Simulation summary

crystal  space group  case  theory  E_vac − EF [eV]
CuMg4Zn  -  (100)-cut slab, thickness t ≈ 13 Å  PBEsol+D3(BJ)  3.49
Ni2Ti3Zr2(110) slab  C2/m  14.3 Å thick film  r²SCAN+rVV10  3.92
NbRu2Ti(110) slab  P4/mmm  4.3 Å thick film  HSE06  4.37
Cu4Ni3(100) slab  C2/m  8.2 Å thick film  GGA-PBEsol  4.78